DFT results

Formula, Symmetry, Functional, Nearest neighbours (Ge–Se) [Å], Nearest neighbours (Ge–Te) [Å], Nearest neighbours (Ag–Se) [Å], Nearest neighbours (Ag–Te) [Å], Nearest neighbours (Ba–Se) [Å]
triclinic Ag2BaGeTe3Se, P1, r²SCAN+rVV10, 2.37, 2.59, 2.62, 2.71, 3.46